Calculated properties

low-density amorphous InGaZnO4 (5.24 g/cm³), H atom (neighbours Ga at 1.63 Å (which has 3 O), Zn at 1.81 Å (3 O); nearest O at 2.84 and 2.85 Å) at an O vacancy holding two H (charge +2; as one H on metal and a hydroxyl; the missing O was bonded to 1 In, 1 Ga and 1 Zn; nearest metals Ga at 1.6 Å, Zn at 2.0 Å, Zn at 3.0 Å, In at 3.0 Å and In at 3.6 Å) / LAK on r2SCAN geometries (remark: such values missed their lab check, which had only other elements; a learned potential made the glass) / nuclear quadrupole coupling constant C_Q of ²H: 0.075 MHz / quadrupolar asymmetry: 0.20
non-crystalline In–Ga–Zn oxide with [In]:[Ga]:[Zn] = 2:1:1, H atom (neighbours In at 1.85 Å (which has 4 O), In at 2.09 Å (5 O); nearest O at 2.94 and 2.97 Å) at an O vacancy holding two H (charge 0; as two H on metals; the missing O was bonded to 4 In; nearest metals In at 1.9 Å, In at 2.4 Å, In at 2.6 Å, In at 3.5 Å and In at 3.6 Å) / r2SCAN (remark: such values missed their lab check, which had only other elements; a learned potential made the glass; includes a lasting rearrangement of the glass) / nuclear quadrupole coupling constant C_Q of ²H: 0.052 MHz / quadrupolar asymmetry: 0.15